{"compound": "Ti2Cr3", "space_group": "I4/mmm", "method": "SevenNet-0 (machine-learned potential)", "enthalpy of formation [eV atom⁻¹]": -0.09}
{"compound": "SnSi7C2", "space_group": "Imm2", "method": "DFT-HSE06", "enthalpy of formation [eV atom⁻¹]": 0.30}
{"compound": "Tl2FeSnTe4", "space_group": "I-42m", "method": "MACE-MPA-0 (machine-learned potential)", "enthalpy of formation [eV atom⁻¹]": -0.17}
{"compound": "Cu4Al3Sn3", "space_group": "P3m1", "method": "MACE-MPA-0 (machine-learned potential)", "enthalpy of formation [eV atom⁻¹]": -0.04}
{"compound": "HfPt3Si4", "space_group": "Pm", "method": "DFT-r2SCAN", "remark": "doubtful: it includes the strain energy of another functional's geometry", "enthalpy of formation [eV atom⁻¹]": -0.59}
{"compound": "BaFeSbO6", "space_group": "P312", "method": "DFT-r2SCAN", "enthalpy of formation [eV atom⁻¹]": -1.92}
{"compound": "SrCoHgGa2", "space_group": "P4/mmm", "method": "MACE-MPA-0 (machine-learned potential)", "enthalpy of formation [eV atom⁻¹]": -0.29}
{"compound": "TaAu5", "space_group": "P4/mmm", "method": "optB88-vdW", "enthalpy of formation [eV atom⁻¹]": -0.06}